Q: What does r²SCAN give for orthorhombic AlNi4Gd (Cmmm, no. 65)?
A: The elongation of the crystal's equilibrium form is 1.11, the ECS flatness is 1.01, the Wulff-averaged surface energy is 1.955 J/m², the formation energy at a particle size of 5 nm is -0.254 eV per atom and the sphericity Ψ of the equilibrium particle shape is 0.96.

Q: What does r2SCAN+rVV10 give for orthorhombic SnCdSc (Cmmm, no. 65)?
A: The elongation of the crystal's equilibrium form is 1.06, the ECS flatness is 1.14, the percentage of total facet area from the dominant form in the equilibrium morphology is 42 %, the Wulff-averaged surface energy is 1.05 J/m², the formation energy at a particle size of 5 nm is -0.294 eV per atom and the sphericity Ψ of the equilibrium particle shape is 0.94.

Q: What does r²SCAN give for tetragonal Al8Cr4Dy (I4/mmm, no. 139)?
A: The elongation of the crystal's equilibrium form is 1.02, the ECS flatness is 1, the percentage of total facet area from the dominant form in the equilibrium morphology is 29 %, the Wulff-averaged surface energy is 1.63 J/m², the formation energy at a particle size of 5 nm is -0.102 eV per atom and the sphericity Ψ of the equilibrium particle shape is 0.96.

Q: What does r2SCAN+rVV10 give for rhombohedral MgSc2O (R-3m, no. 166)?
A: The elongation of the crystal's equilibrium form is 1.1, the ECS flatness is 1, the percentage of total facet area from the dominant form in the equilibrium morphology is 45 %, the Wulff-averaged surface energy is 1.27 J/m², the formation energy at a particle size of 5 nm is -1.435 eV per atom and the sphericity Ψ of the equilibrium particle shape is 0.94.

Task: estimate the r2SCAN+U result for orthorhombic UNiO4 (Imma, no. 74).
Answer: elongation of the crystal's equilibrium form 1.09, ECS flatness 1.344, percentage of total facet area from the dominant form in the equilibrium morphology 39 %, Wulff-averaged surface energy 0.87 J/m², formation energy at a particle size of 5 nm -2.569 eV per atom and sphericity Ψ of the equilibrium particle shape 0.91

Q: What does r²SCAN give for Ta11O2 (P1) (remark: with most of the surface rearranged)?
A: The elongation of the crystal's equilibrium form is 1.04, the ECS flatness is 1.06, the percentage of total facet area from the dominant form in the equilibrium morphology is 16 %, the Wulff-averaged surface energy is 2.406 J/m², the formation energy at a particle size of 5 nm is -0.304 eV per atom and the sphericity Ψ of the equilibrium particle shape is 0.94.

Q: What does r²SCAN give for orthorhombic NbHfB2 (Amm2, no. 38)?
A: The elongation of the crystal's equilibrium form is 1.03, the ECS flatness is 1.1, the percentage of total facet area from the dominant form in the equilibrium morphology is 36 %, the Wulff-averaged surface energy is 2.96 J/m², the formation energy at a particle size of 5 nm is -0.540 eV per atom and the sphericity Ψ of the equilibrium particle shape is 0.95.

Q: What does r²SCAN give for orthorhombic SnTi2Sc (Cmcm, no. 63)?
A: The elongation of the crystal's equilibrium form is 1, the ECS flatness is 1.795, the percentage of total facet area from the dominant form in the equilibrium morphology is 42 %, the Wulff-averaged surface energy is 1.31 J/m², the formation energy at a particle size of 5 nm is -0.210 eV per atom and the sphericity Ψ of the equilibrium particle shape is 0.86.

Q: What does r2SCAN+rVV10 give for orthorhombic CuZr4O2 (Cmcm, no. 63)?
A: The elongation of the crystal's equilibrium form is 1.01, the ECS flatness is 1.027, the percentage of total facet area from the dominant form in the equilibrium morphology is 23 %, the Wulff-averaged surface energy is 1.98 J/m², the formation energy at a particle size of 5 nm is -1.503 eV per atom and the sphericity Ψ of the equilibrium particle shape is 0.95.

Task: estimate the r2SCAN+rVV10 result for rhombohedral Zr2GeTe (R3m, no. 160).
Answer: elongation of the crystal's equilibrium form 1, ECS flatness 1.13, percentage of total facet area from the dominant form in the equilibrium morphology 64 %, Wulff-averaged surface energy 1.23 J/m², formation energy at a particle size of 5 nm -0.754 eV per atom and sphericity Ψ of the equilibrium particle shape 0.88

Q: What does r²SCAN give for cubic NiFe7 (Im-3m, no. 229)?
A: The elongation of the crystal's equilibrium form is 1, the ECS flatness is 1, the Wulff-averaged surface energy is 2.576 J/m², the formation energy at a particle size of 5 nm is 0.184 eV per atom and the sphericity Ψ of the equilibrium particle shape is 0.98.

Task: estimate the r²SCAN result for tetragonal AlFeMn (P4/nmm, no. 129).
Answer: elongation of the crystal's equilibrium form 1.05, ECS flatness 1, percentage of total facet area from the dominant form in the equilibrium morphology 39 %, Wulff-averaged surface energy 1.79 J/m², formation energy at a particle size of 5 nm 0.004 eV per atom and sphericity Ψ of the equilibrium particle shape 0.94

Task: estimate the r2SCAN+rVV10 result for rhombohedral Pb4Hg (R-3m, no. 166).
Answer: elongation of the crystal's equilibrium form 1, ECS flatness 1.041, Wulff-averaged surface energy 0.46 J/m², formation energy at a particle size of 5 nm 0.117 eV per atom and sphericity Ψ of the equilibrium particle shape 0.94

Task: estimate the r²SCAN result for tetragonal Al2MgSiN4 (I-42m, no. 121).
Answer: elongation of the crystal's equilibrium form 1, ECS flatness 1.01, percentage of total facet area from the dominant form in the equilibrium morphology 63 %, Wulff-averaged surface energy 2.397 J/m², formation energy at a particle size of 5 nm -1.249 eV per atom and sphericity Ψ of the equilibrium particle shape 0.90

Task: estimate the r²SCAN result for cubic ZrGd3O (Pm-3m, no. 221).
Answer: elongation of the crystal's equilibrium form 1, ECS flatness 1, percentage of total facet area from the dominant form in the equilibrium morphology 48 %, Wulff-averaged surface energy 1.121 J/m², formation energy at a particle size of 5 nm -0.908 eV per atom and sphericity Ψ of the equilibrium particle shape 0.94

Task: estimate the r²SCAN result for rhombohedral Sn2Ni2TiSc (R3m, no. 160).
Answer: elongation of the crystal's equilibrium form 1, ECS flatness 1.069, percentage of total facet area from the dominant form in the equilibrium morphology 23 %, Wulff-averaged surface energy 1.63 J/m², formation energy at a particle size of 5 nm -0.377 eV per atom and sphericity Ψ of the equilibrium particle shape 0.96